First-principles data

At the HSE06 (partly with r²SCAN force constants) + T-matrix and Boltzmann transport level, the Cr_B defect in cubic BAs (q = +1, S = 2/2, without phonon–carrier scattering, n_def = 1×10²⁰ cm⁻³) (remark: the same calculation in r2SCAN missed its lab check on dopants that give free carriers; leaves out scattering by the defect's spin or reorientation; from a small supercell, whose images affect the defect strongly) shows a reduction of the lattice thermal conductivity at 300 K of 92 % and an added thermal resistivity at 300 K of 7.4 m K/kW.
According to r²SCAN + T-matrix and Boltzmann transport, P on C's site in 4H-SiC [P63mc] (4H polytype, quasi-cubic (k) C site, charge +1, no free-carrier scattering, 1e20 defects/cm³, averaged over directions) (remark: this method missed its lab check on dopants that give free carriers; the defect's scattering is probably a little low) has a reduction of the lattice thermal conductivity at 300 K of 32 % and an added thermal resistivity at 300 K of 1.1 m K/kW.